First-principles data

ωB97M-V//r2SCAN+rVV10 run on hydroxylated bixbyite Y2O3(111), with 3.1 bridging OH per nm², etch step *Y + *OH + HCl(g) + H2O(g) → *Y-Cl + H2O(g) + H2O(g) (HCl turning OH into H2O, with H2O as the proton's relay), 1.94 nm² supercell (remark: not checked against measurements) finished: total adsorption energy of both molecules before reaction, negative if bound = -0.97 eV, energy of the separated products relative to the separated reactants = -1.11 eV, reaction energy before product desorption, relative to the separated reactants = -2.71 eV, energy to desorb both gaseous products = 1.60 eV
RPBE//r2SCAN+rVV10 run on TiN(111), with a full layer of NH in the places of the next N, reaction N-TiCl3* + NH3 + NH3 → N-TiCl2(NH2)* + NH3·HCl (co-reactant's ligand exchange; following N-H* + TiCl4 → N-TiCl3* + HCl; the grafted Ti is bonded to one N and two NH of the surface), 0.93 nm² supercell (remark: not checked against measurements) finished: E_coads of both molecules before reaction, negative = bound = -0.50 eV, reaction energy ΔE, separated reactants → adsorbed products (before desorption) = 0.18 eV
RPBE//r2SCAN+rVV10 run on (101)-oriented alpha-cristobalite SiO2 with a silanol number of 4.9 OH/nm2 (all single silanols), reaction O-H* + GeCl4 + NMe3 → O-GeCl3* + NMe3·HCl (first ligand exchange), cell area 1.63 nm² (remark: not checked against measurements) finished: E_coads of both molecules prior to reaction, negative for binding = -0.01 eV, E_rxn (non-interacting reactants to non-interacting products) = 0.00 eV, reaction energy from separated reactants to separated products at the most favorable site found = -0.02 eV, ΔE (separated reactants → adsorbed products, before desorption) = -0.30 eV, ΔE_des (gaseous product) = 0.30 eV
HSE06-D3(BJ)//r2SCAN+rVV10 run on β-Si3N4 (0001) slab with 6.0 surface NH2 and 6.0 surface NH per square nanometer, etch step (*N)SiF3 + HF(g) + HF(g) → *NH + HF(g) + SiF4(g) (HF breaking the last Si-N back bond, with a second HF as the proton's relay; once the site has reacted with 2 HF; the site also has a dative bond), 1.50 nm² supercell (remark: not checked against measurements; a proton is already shared or passed in the adsorbed state; other bonds change too; the reference surface relaxed to a lower form) finished: total adsorption energy of both molecules before reaction, negative if bound = -1.51 eV